Crystal; Symmetry; System; Method; Remark; net magnetization [μB/atom]
MoCr; Cmmm, orthorhombic; (010) slab, 6.4 Å thin film; DFT-PBEsol; doubtful; 0.25
Li9Mg2CoO3; P-3m1; -; vdW-DF2; -; 0.06
Mn3Si4; I4/mmm, tetragonal; (001) slab, 9.2 Å thin film; DFT-r2SCAN; -; 0.24
thortveitite-type Mn2As2O7; -; (110) slab, 10.4 Å thin film; r2SCAN+rVV10; not the ground state; 0.91
Pu2O2S; P-3m1, trigonal; -; TASK; -; 2.00
Rh2Co; -; film with its surfaces parallel to the (0001) planes, thickness ≈ 13 Å, indexed as {111} in the underlying cubic cell, Ir substituted for the outermost Rh; DFT-r2SCAN; -; 0.73
MnAl; -; (100) film, about 8 Å thick (on the ordered crystal's own axes), with Ga for the outermost Al; DFT-r2SCAN; -; 1.58
Co2PtNi; I4/mmm, tetragonal; -; DFT-r2SCAN; -; 1.26
VFePt2; Pmmn; (100) surface, 6.4 Å film; MVS; doubtful; 0.36
CmCdO2; P4/mmm, tetragonal; -; DFT-HSE06; -; 1.77
TiAl3-type VPd3; -; (100) slab, 5.7 Å thin film; BLYP; not the ground state; 0.52
IrCo2Ni; -; (11-20) film, about 8 Å thick, with Rh for the outermost Co; DFT-r2SCAN; doubtful: this method may have relaxed the cell to another structure than the given one; 1.24
FePt2Au; P4/mmm, tetragonal; (110) slab, 7.8 Å thin film; DFT-PBEsol; -; 0.96
MnFe4; Fmmm, orthorhombic; (010) slab, 3.9 Å thin film; AM05; doubtful; 1.78
Pt6Ni2Al; -; (001) film, about 8 Å thick (on the ordered crystal's own axes), with Pd for the outermost Pt; rMS-RPBEl; -; 0.29
Np2Se5; P42/nmc; (001) surface, 5.2 Å film; rVV10; doubtful: the k-mesh, or the interpolation on it, may be too coarse; 1.05